According to PBEsol, the band of the antisymmetric Si-N stretch of NH2 bonded to two Si (one mode per cell) at the reacting site before the step N-MoF5* + N2H4 → N-MoF4(NHNH2)* + HF (earlier: MoF6 binds at N-H and loses F as HF; one surface proton had also moved) on (0001) face of beta-Si3N4 carrying 6.0 NH2 sites and 6.0 NH sites per nm² (1.5 nm² cell) (remark: not checked against measurements; less sure, as it couples to atoms that were held) has an infrared intensity (per cell, field normal to the surface) of 1.7 km/mol.